- intermetallic LuLi3Ag2 (C2/m): DFT (r2SCAN) (remark: doubtful: the cell and its end members may not have kept one structure) energy of mixing from LuAg5 and LuLi5 in the C2/m structure -96.58 meV/atom